{"compound": "Al2Fe6Ga3V", "space_group": "No. 71", "method": "MACE-MPA-0 (machine-learned potential)", "E_f [eV/atom]": -0.2}
{"compound": "Al5As4InSb2", "space_group": "No. 156", "method": "PET-OMAD-S (machine-learned potential)", "E_f [eV/atom]": -0.3}
{"compound": "FLaSe", "space_group": "No. 166", "method": "DFT-PBEsol", "static refractive index n(0) averaged over directions": 2.329, "linear birefringence (e-ray index minus o-ray index)": 0.053}
{"compound": "kesterite Cu2GeS4Zn", "system": "(110)-plane biaxial strain: +3%", "method": "MACE-MPA-0+D3(BJ) (machine-learned potential)", "ΔE vs. the undeformed cell [meV/atom]": 14.46, "mean in-plane stress σ_∥ (positive = tensile) [GPa]": 4.119}
{"compound": "Ga2GeMgN4", "space_group": "No. 6", "method": "DFT (LDA)", "CBM effective mass [m_0]": 0.20}
{"compound": "FePtMnNi5", "space_group": "P4/mmm", "method": "DFT-PBEsol", "bulk modulus B [GPa]": 218}
{"compound": "H6K2Pd", "space_group": "No. 225", "system": "constrained to the Rb2PdH6 lattice", "method": "DFT-r2SCAN", "average distance from each atom to its closest neighbor [angstrom]": 1.949, "average nearest-neighbor distance at the 12-coordinate K site [angstrom]": 3.056}
{"compound": "CdH6IrK", "space_group": "No. 216", "method": "revTPSS", "V/N [Å³/atom]": 11}
{"compound": "CdMgTe3Zn", "space_group": "No. 160", "method": "PET-OMAD-S (machine-learned potential)", "E_f [eV/atom]": -0.5}
{"compound": "Au5W", "space_group": "No. 65", "method": "DFT-HSE06", "E_f [eV/atom]": 0.5}
{"compound": "AlLuO3", "space_group": "No. 11", "method": "DFT-r2SCAN", "E_f [eV/atom]": -3.6}
{"compound": "HfV2N", "space_group": "P4/nmm", "method": "DFT-HSE06", "remark": "doubtful: it includes the strain energy of another functional's geometry", "E_f [eV/atom]": -0.9}